Computed values

When the (010) surface of La3Co2Ni4 (space group C2/m) (4.0 Å film) is calculated with r²SCAN, the mean distance to the nearest neighbour is 2.398 Å, the distance between the film's outermost nuclei is 2.482 Å and the shortest distance between two atoms is 2.234 Å. When Bi2SY3 (10-10) (space group P-3m1, #164) (14.6 Å thick layer) is calculated with r²SCAN, the mean distance to the nearest neighbour is 2.902 Å, the distance between the film's outermost nuclei is 13.98 Å and the shortest distance between two atoms is 2.636 Å. When a thin film exposing the (110) face of Al2CrMn (ca. 10 Å thick, outermost aluminum exchanged for gallium) is calculated with PBEsol (remark: doubtful), the mean distance to the nearest neighbour is 2.399 Å, the height between the outermost atoms is 8.840 Å and the distance from a replaced site to the nearest atom of the rest of the film is 2.584 Å. We ran r²SCAN on AgNi3SbSn2 (010) (space group Cm, #8) (10.3 Å thick layer) and found that its mean distance to the nearest neighbour is 2.537 Å, its distance between the film's outermost nuclei is 8.581 Å and its shortest distance between two atoms is 2.495 Å.